Simulation summary

According to DFT-r2SCAN, O1 Zn1 (space group P63mc) (wurtzite structure, in shear on (11-20) along [0001], other stresses relaxed) has a Zn-O bond length (most elongated bond of this type) under a shear strain of 0% of 1.973 Å, a Zn-O bond length (most elongated bond of this type) under a shear strain of 1.4% of 1.973 Å, a Zn-O bond length (most elongated bond of this type) under a shear strain of 3.5% of 1.974 Å, a Zn-O bond length (most elongated bond of this type) under a shear strain of 7% of 1.975 Å, a Zn-O bond length (most elongated bond of this type) under a shear strain of 10.5% of 1.977 Å and a Zn-O bond length (most elongated bond of this type) under a shear strain of 14% of 1.980 Å.